Calculated properties

When Hf8Zr4AlGa3 in Fmm2 is calculated with PET-OMat-S (machine-learned potential) (remark: doubtful: the cell and its end members may not have kept one structure), the excess enthalpy over a mechanical mixture of Pmm2 Hf2ZrAl and Pmm2 Hf2ZrGa is 1.021 meV per atom.